First-principles data

| crystal | symmetry | method | result |
|---|---|---|---|
| cubic CuCoCr$_4$S$_8$ | F$\bar{4}$3m, #216 | DFT (r2SCAN) | cell volume per atom 17.1 Å^3/atom |
| hexagonal Ti$_4$InPN$_2$ | P$\bar{6}$m2, #187 | DFT (r2SCAN) | cell volume per atom 13.2 Å^3/atom |
| monoclinic Ba$_6$Y$_2$Ga$_4$O$_{15}$ | P2/c, #13 | hybrid DFT (HSE06) | computed E$_g$ 5.33 eV |
| tetragonal Ca$_5$Mg$_4$Zn | P4/mmm, #123 | DFT (r2SCAN) | unscreened free-electron (Drude) plasma energy 5.38 eV; lowest plasmon energy 10.14 eV; plasmonic figure of merit −ε′/ε″ at 633 nm 0.65; fraction of incident sunlight absorbed by an opaque specimen 30 %; light transmittance τ$_v$ of a 10 nm layer 41 %; spectral width of the hyperbolic regime 0.00 eV |